At the HSE level, La–Si co-doped polar o-phase HfO2 (Pca2_1) with La on 6.25% and Si on 3.12% of cation sites, compensated by vacancies on 1.56% of O sites (zero external stress, one Hf29La2SiO63 SQS supercell, one domain, index 1 for the long axis and 3 for the polar axis, pointing along P relative to fluorite) (remark: not checked against measurements; a more distorted form of the stress-free polar phase is lower) shows a C11 of 302 GPa, a C22 of 379 GPa, a C33 of 382 GPa, a C23 of 130 GPa, a C13 of 102 GPa and a C12 of 122 GPa.

According to r²SCAN, strontium-doped ZrO2 in the polar Pca2_1 phase, Sr on 3.12% of cation sites with compensating V_O on 1.56% of O sites ((111)-oriented film, ε = +3% (biaxial), one Zr31SrO63 special quasirandom structure, monodomain, x1 along the long cell axis, x3 along P referenced to fluorite) (remark: not checked against measurements; the polar phase is strongly distorted) has a C11 of 175 GPa, a C22 of 329 GPa, a C33 of 342 GPa, a C23 of 96 GPa, a C13 of 36 GPa and a C12 of 60 GPa.

At the LDA level, wurtzite AlN alloyed with Sc at 27.1% of the cation sites ((0001)-oriented film at 0% biaxial strain, single Al35Sc13N48 special quasirandom structure, monodomain) (remark: not checked against measurements) shows a C11 of 323 GPa, a C12 of 155 GPa, a C13 of 138 GPa, a C33 of 222 GPa and a C44 of 102 GPa.

According to r2SCAN+rVV10, polar orthorhombic (space group No. 29) ZrO2 with Si on 3.12% of cation sites and uncompensated V_O on 3.12% of the O sublattice (zero external stress, one Zr31SiO62 SQS supercell, one domain, index 1 for the long axis and 3 for the polar axis, pointing along P relative to fluorite) (remark: not checked against measurements) has a C11 of 353 GPa, a C22 of 372 GPa, a C33 of 343 GPa, a C23 of 126 GPa, a C13 of 109 GPa and a C12 of 144 GPa.

At the HSE level, polar orthorhombic (Pca21) HfO2 with Sn on 3.12% of the cation sites and uncompensated vacancies on 3.12% of the O sites (stress-free, one quasi-random Hf31SnO62 cell, single domain, axis 1 the long one and 3 along the polarization as counted from fluorite) (remark: not checked against measurements) shows a C11 of 354 GPa, a C22 of 390 GPa, a C33 of 396 GPa, a C23 of 124 GPa, a C13 of 100 GPa and a C12 of 130 GPa.

According to HSE, La–Ce co-doped polar o-phase HfO2 (Pca2_1) with La on 12.5% and Ce on 6.25% of cation sites, compensated by vacancies on 3.12% of O sites (zero external stress, one Hf26La4Ce2O62 SQS supercell, one domain, index 1 for the long axis and 3 for the polar axis, pointing along P relative to fluorite) (remark: not checked against measurements; the polar phase is strongly distorted) has a C11 of 307 GPa, a C22 of 376 GPa, a C33 of 372 GPa, a C23 of 129 GPa, a C13 of 96 GPa and a C12 of 114 GPa.

At the GGA-PBEsol level, HfO2 (Pca2₁) ((111) thin film under -3% epitaxial strain, equal biaxial, single-domain, Cartesian 1 along the longest lattice vector, 3 along +P with fluorite as the zero of polarization) (remark: not checked against measurements) shows a C11 of 460 GPa, a C22 of 422 GPa, a C33 of 391 GPa, a C23 of 146 GPa, a C13 of 153 GPa and a C12 of 199 GPa.

At the r²SCAN level, Ce-doped polar orthorhombic HfO2 (Pca2₁) with Ce on 6.25% of cation sites ((001)-oriented film, ε = -1% (biaxial), one Hf30Ce2O64 special quasirandom structure, monodomain, x1 along the long cell axis, x3 along P referenced to fluorite) (remark: not checked against measurements) shows a C11 of 415 GPa, a C22 of 414 GPa, a C33 of 417 GPa, a C23 of 146 GPa, a C13 of 129 GPa and a C12 of 173 GPa.